Simulation summary

With DFT-PBE, we obtain for CaMnSb2 (I4/mmm) (remark: not the ground state) an E_form of -0.4 eV atom⁻¹.
Calculations on ZrTaNb₂N₄ (P3m1) (-2.4% (0001) biaxial strain) with DFT (LDA) yield a volume of 10 Å³/atom.
With DFT-PBE, we obtain for an atomically thin sheet of Nb₂SnMoS₈ (uniaxial Δa/a0 = +3.2% at fixed transverse dimensions, with a the shortest lattice vector) a DOS within ~0.2 eV of EF of 0.420 states/eV per atom, an E_strain of 7.284 meV/atom and a uniaxial stress as force per unit width (positive for tension) of 2.231 N/m.
With DFT-PBE, we obtain for LiFe₂ZnAs₂ (P4mm) a volume of 14 Å³/atom.
With PET-OMAD-S (machine-learned potential), we obtain for Mg2ZnPb2 (P2/c) (remark: doubtful: it relaxed to a cell whose proportions differ from the given one's by over 8%) a volume of 25 Å³/atom.
Calculations on an atomically thin sheet of iron selenide (FeSe) with DFT (LDA) (remark: doubtful; without LO-TO splitting) yield a highest optical phonon frequency at Γ of 357 cm-1.
With MACE-MPA-0 (machine-learned potential), we obtain for Fe₄Pt₅Ni₇ (P4̄m2) a volume of 13 Å³/atom.
With PET-OMAD-S (machine-learned potential), we obtain for In5AlP6 (P-4m2) a polycrystalline shear modulus in the Voigt-Reuss-Hill approximation of 32.23 GPa, an E_VRH of 83.37 GPa, an elastic stiffness coefficient c11 of 117.2 GPa, an elastic stiffness coefficient c12 of 31.09 GPa, an elastic stiffness coefficient c13 of 53.50 GPa and an elastic stiffness coefficient c33 of 94.29 GPa.
Calculations on KLaZrNbO₆ (F4̄3m) (at a pressure of 2.5 GPa) with MACE-MPA-0 (machine-learned potential) yield a volume of 14 Å³/atom.
Calculations on K₃TeF (Pm3̄m) (+2.4% (001) biaxial strain, out-of-plane dimension fixed) with DFT-PBEsol yield a me* of 0.27 m₀.
Calculations on PbSrHf2O6 (P4mm) with DFT-PBEsol yield an E_form of -3.0 eV atom⁻¹.
With MACE-MPA-0 (machine-learned potential), we obtain for SrTi₃O₆ (R32) a volume of 12 Å³/atom.
With DFT (LDA), we obtain for SbBiNAs (R3m) a volume of 21 Å³/atom.
Calculations on SnZrO₃ (R3m) (-0.5% (0001) biaxial strain) with DFT (r2SCAN) yield a min. optical phonon freq. at Γ (imag. as negative) of 151.2 cm-1, a relative permittivity εr (electronic contribution, averaged over directions) of 5.322, an orientationally averaged refractive index in the long-wavelength limit of 2.307 and an optical anisotropy Δn (ne − no) of -0.105.
Calculations on Al4HfC4 (P-3m1) with DFT-PBEsol (remark: doubtful: it includes the strain energy of another functional's geometry) yield an E_form of -0.3 eV atom⁻¹.
Calculations on GaAl2BN4 (Pmm2) (at 2 GPa) with HSE06@PBE yield a calculated VBM–CBM gap of 3.0 eV.
With DFT-PBE, we obtain for a sheet of ReSeTe (remark: without LO-TO splitting) a highest optical phonon frequency at Γ of 249 cm-1.
Calculations on CsNiInF6 (Imma) with DFT (r2SCAN) yield a net magnetic moment μ of 0.0 μB per atom.
With DFT-PBE, we obtain for Ho₇Cr₄Sn₁₃ (Pm) a volume of 25 Å³/atom.
Calculations on W₂MoSi₆ (C222) (+2.4% (100) biaxial strain, out-of-plane dimension fixed) with DFT (r2SCAN) yield an E_strain of 26.52 meV/atom and a mean biaxial stress (tension positive) of 12.50 GPa.
Calculations on NbMo (Cmmm) (+1.5% biaxial strain in the (100) plane) with PET-OMat-S (machine-learned potential) yield a min. optical phonon freq. at Γ (imag. as negative) of 175.1 cm-1.
Calculations on potassium cobalt fluoride (KCoF₃) (P4/mmm) with DFT-PBE (remark: doubtful) yield a DOS within ~0.4 eV of EF of 0.675 states/eV per atom.
Calculations on Cs₃LuBr₆ (Fm3̄m) with DFT-PBEsol yield a me* of 0.37 m₀.
With DFT-PBEsol, we obtain for SiSn (P63mc) an E_form of 0.2 eV atom⁻¹.